r2SCAN+rVV10 predicts that an originally bare m-HfO2(-111) slab with 5.3 S atoms/nm² substituted on O sites (A = 1.31 nm² per surface cell) (remark: from a provisional projection) has a mean ICOHP of the intact Hf–O back bonds before modification, for surface Hf bonded to 1 S of the added atoms of -4.50 eV and an average Hf-O back-bond ICOHP after surface modification (unbroken bonds, surface Hf with 1 added S) of -4.55 eV.